- Ba2FeO5 (I4mm), ↑↑ spin arrangement: SOGGA (remark: doubtful: the average over energy may be far from the value at the Fermi level itself, and can even change the other way) electronic DOS in a window of about ±0.4 eV centered on the Fermi energy 0.459 states/eV per atom
- YCo2Ge2 (I4/mmm): PBEsol electronic DOS in a window of about ±0.4 eV centered on the Fermi energy 0.700 states/eV per atom
- CsICl6 (R-3), -4.5% (0001) biaxial strain: HSE06 calculated bandgap energy 3.3 eV
- Mo3Ge (Pm-3m): PBEsol cell volume per atom 15 Å3/atom
- MoNiCuAl (P4mm), +1% (100) biaxial strain: PBEsol calculated bandgap energy 0.0 eV
- WMo2S6, sheet, +1.5% biaxial strain in its plane: HISS calculated minimum direct band gap 1.857 eV
- Pb4SSe2Te (C2/m), +0.75% (001) biaxial strain: r2SCAN calculated minimum direct band gap 0.817 eV
- Sn3Ge5Pb6 (Cm): r2SCAN cell volume per atom 33 Å3/atom